DFT results

Boltzmann transport with scattering in proportion to the density of states (r2SCAN's bands fitted to HSE06's, with spin-orbit coupling) gives BeHgTe2 in I-42d, No. 122 (temperature: 300, bands: hse06, doping: 18) a Seebeck coefficient at room temperature and an electron concentration of 10¹⁸ cm⁻³ with a scattering rate proportional to the density of states of -210 uV/K and a p-type Seebeck coefficient S at 10¹⁸ cm⁻³ and 300 K (DOS-proportional scattering) of 370 uV/K.